First-principles data

When LuIrF6 in R-3 is calculated with PET-OMat-S (machine-learned potential), the B_0 is 19 GPa.
When Au6Pd in P4/mmm, #123 is calculated with SevenNet-l3i5 (machine-learned potential), the B_0 is 126 GPa.
We ran SevenNet-l3i5 (machine-learned potential) on Ir2Co4AlGa5 in I4/mmm and found that its B_0 is 207 GPa.
When CoIr3Sb4TeSe3 in R3, #146 is calculated with PBEsol, the B_0 is 136 GPa.
We ran PET-MAD-S 1.6 (machine-learned potential) on SrLaAg2Bi2 in P-3m1, #164 and found that its B_0 is 43 GPa.
When TiTa2Si6 in C222, #21 is calculated with PET-MAD-S 1.6 (machine-learned potential), the B_0 is 155 GPa.
We ran PBEsol on Ga4AlAs2N3 in P1, #1 and found that its B_0 is 123 GPa.
We ran PBEsol on LaMnBiO6 in P312, #149 (remark: not the ground state) and found that its B_0 is 136 GPa.
When Na3Ta2NbO9 in Cmmm, #65 is calculated with PBEsol, the B_0 is 202 GPa.
We ran SevenNet-l3i5+D3(BJ) (machine-learned potential) on BeZnBr4 in I222, #23 and found that its B_0 is 12 GPa.
When Hg2SeTe in I-42d, #122 is calculated with PBEsol, the B_0 is 46 GPa.
We ran PBEsol on Re2CoZn in P4mm, #99 and found that its B_0 is 247 GPa.
We ran PBEsol on In2Al2AsSb3 in P3m1 and found that its B_0 is 51 GPa.
We ran HSE06 on K2CaZnF6 in Fm-3m, #225 and found that its B_0 is 63 GPa.
When PbP2Te4 in R-3m, #166 is calculated with LDA, the B_0 is 55 GPa.
We ran rVV10 on PtSe6Br2 in P-1 and found that its B_0 is 23 GPa.
We ran LDA on Ba2RhVO6 in Fm-3m and found that its B_0 is 203 GPa.
When BeLi2Cl4 in I-42m, #121 is calculated with HSEsol, the B_0 is 18 GPa.
When AgCa2GaTe4 in I-42m, #121 is calculated with MACE-MPA-0 (machine-learned potential), the B_0 is 30 GPa.
We ran r2SCAN on SrNa2SiS3Se in Cm, #8 and found that its B_0 is 28 GPa.
We ran PBEsol on Ag3CuIn2 in Pm, #6 and found that its B_0 is 100 GPa.
We ran PBEsol on ZrAu2 in I4/mmm and found that its B_0 is 168 GPa.
We ran PBEsol on CaCuZn in Imma, #74 and found that its B_0 is 64 GPa.
When Nb3WMo4 in P4/mmm, #123 is calculated with HSE06, the B_0 is 253 GPa.
When Li2MgZnN2 in R3m, #160 is calculated with BEEF-vdW, the B_0 is 103 GPa.
We ran rVV10 on GeSSe in P3m1 and found that its B_0 is 39 GPa.
We ran SevenNet-l3i5 (machine-learned potential) on Pb3SrO4 in Pm-3m, #221 and found that its B_0 is 81 GPa.
When Sr3Ca3Pt3Ag2Au in C2, #5 is calculated with SevenNet-0 (machine-learned potential), the B_0 is 47 GPa.
When HfZrMoRh in P4mm, #99 is calculated with HSE06, the B_0 is 176 GPa.
When Mn4FeNi3 in Fmm2, #42 is calculated with PBEsol (remark: doubtful), the B_0 is 163 GPa.
We ran MACE-MPA-0 (machine-learned potential) on Ti2V3Cr in R-3m, #166 (remark: doubtful: it relaxed to a cell whose proportions differ from the given one's by over 8%) and found that its B_0 is 149 GPa.
We ran WC on LiYTe2 in I41/amd, #141 and found that its B_0 is 42 GPa.